Simulation summary

Within r²SCAN, an O atom (bonded to 1 In and 3 Zn at 1.89 to 2.14 Å) in amorphous InGaZnO<sub>4</sub> quenched at 270 K/ps (non-defective cell, melt-quench realization 4) (remark: such values missed their lab check; a learned potential made the glass; the sign means little, as η is near 1) is found to have a ¹⁷O C_Q of -1.37 MHz and a η (EFG) of 0.94.